DFT results

a-HfO₂ slab with 6.7 surface OH per nm², reaction O-H* + Y(MeCp)3 → O-Y(MeCp)2* + MeCpH (Y(MeCp)3 = tris(methylcyclopentadienyl)yttrium) at a full inhibitor layer of butanethiol (bound by BuSH + OH* → C4H9S* + H2O; 3.3 per nm²), less one molecule per cell,, simulation cell cross-section 1.19 nm² by r²SCAN+rVV10 (remark: not checked against measurements; an unconfirmed saddle; one patch of a glass that a learned potential made) → E_TS relative to the separated reactants -0.59 eV, ΔE‡ (from the adsorbed state) 0.83 eV, ΔE_TS = E_TS(with inhibitor) − E_TS(without inhibitor), best site on each surface 0.40 eV
bare Ru(0001), reaction Ru(tmm)(CO)3 → Ru(tmm)(CO)2* + CO* (Ru(tmm)(CO)3 = tricarbonyl(trimethylenemethane)ruthenium) at a full inhibitor layer of FC6H4NH2 (bound by FC6H4NH2 → C6H5NF* + ½ H2; 2.5 per nm²), less one molecule per cell,, 1.57 nm² cell by rev-vdW-DF2//r²SCAN+rVV10 (remark: not checked against measurements; the top may be a constrained point on the way into the layer) → E_TS relative to the separated reactants 0.06 eV, ΔE_TS = E_TS(with inhibitor) − E_TS(without inhibitor), best site on each surface 3.40 eV
bare TiN(100) slab, reaction [C6H6N]* + RuCpEt(CO)2 → [C6H6N]Ru(C5H5)Et(CO)* + CO (RuCpEt(CO)2 = dicarbonyl(cyclopentadienyl)(ethyl)ruthenium) at a full inhibitor layer of aniline (bound by aniline → C6H6N* + ½ H2; 4.5 per nm²), less one molecule per cell,, simulation cell cross-section 1.78 nm² by rev-vdW-DF2//r²SCAN+rVV10 (remark: not checked against measurements; from a constrained structure, not a true saddle) → E_TS relative to the separated reactants 2.73 eV, ΔE‡ (from the adsorbed state) 3.30 eV
bare (110) face of tungsten, reaction Hf(NMe2)4 → C8H23HfN4* + H* (by C-H scission; Hf(NMe2)4 = tetrakis(dimethylamido)hafnium) at a full inhibitor layer of 1-hexene (bound by BuCHCH2 → C6H11* + ½ H2; 3.4 per nm²), less one molecule per cell,, simulation cell cross-section 1.48 nm² by rev-vdW-DF2//r²SCAN+rVV10 (remark: not checked against measurements) → E_TS relative to the separated reactants 0.18 eV, ΔE‡ (from the adsorbed state) 0.97 eV, ΔE_TS = E_TS(with inhibitor) − E_TS(without inhibitor), best site on each surface 3.22 eV, ΔE, separated reactants → adsorbed products -0.43 eV